| Formula | Symmetry | Theory | Modulus of rigidity (Hill average) [GPa] | Young's modulus E in the Hill approximation [GPa] | c11 [GPa] | c12 [GPa] | c13 [GPa] | c33 [GPa] |
|---|---|---|---|---|---|---|---|---|
| CdGeO4Rb2 | I-4 | MACE-MPA-0 (machine-learned potential) | 14.77 | 40.06 | 93.60 | 26.33 | 40.24 | 43.83 |